compound & case & method & remark & energy of the conduction valley at Γ relative to the band edge (undoped host) [eV] & change on doping in the energy of the conduction valley at Γ relative to the band edge [eV] & energy of the conduction valley at 0.81 of the way from Γ to X relative to the band edge (undoped host) [eV] & change on doping in the energy of the conduction valley at 0.81 of the way from Γ to X relative to the band edge [eV] \\
\hline
substitutional Ge_(1−x)Pb_x (Fd-3m, x = 3.12%, [Pb] = 1.4×10²¹ cm⁻³) & periodic neutral impurities, r2SCAN lattice of the undoped host, spin-orbit coupling neglected, conduction band minimum taken at the L point & LAK on r2SCAN geometries & not checked against measurements & 0.032 & 0.006 & 0.301 & 0.004 \\
substitutional Ge_(1−x)Bi_x (Fd-3m, x = 3.12%, [Bi] = 1.4×10²¹ cm⁻³) & periodic neutral impurities, r2SCAN lattice of the undoped host, spin-orbit coupling neglected, conduction band minimum taken at the L point & LAK on r2SCAN geometries & not checked against measurements & 0.032 & -0.024 & 0.301 & -0.019 \\
Ge:Si (Fd-3m, [Si] = 6.8×10²⁰ cm⁻³, 1.56% of Ge sites) & periodic neutral impurities, r2SCAN lattice of the undoped host, spin-orbit coupling neglected, conduction band minimum taken at the L point & LAK on r2SCAN geometries & not checked against measurements & 0.032 & 0.019 & 0.301 & -0.012 \\
Ge:B (Fd-3m, [B] = 3.4×10²⁰ cm⁻³, 0.781% of Ge sites) & periodic neutral impurities, r2SCAN lattice of the undoped host, spin-orbit coupling neglected, conduction band minimum taken at the L point & TASK on r2SCAN geometries & not checked against measurements & -0.077 & -0.002 & 0.439 & 0.007 \\
Ge:Sn (Fd-3m, [Sn] = 2.0×10²⁰ cm⁻³, 0.463% of Ge sites) & periodic neutral impurities, r2SCAN lattice of the undoped host, spin-orbit coupling neglected, conduction band minimum taken at the L point & TASK on r2SCAN geometries & not checked against measurements & -0.077 & 0.002 & 0.439 & -0.007 \\
Ge:Bi (Fd-3m, [Bi] = 6.8×10²⁰ cm⁻³, 1.56% of Ge sites) & periodic neutral impurities, r2SCAN lattice of the undoped host, spin-orbit coupling neglected, conduction band minimum taken at the L point & HSE06 on r2SCAN geometries & not checked against measurements & -0.042 & 0.028 & 0.322 & 0.006 \\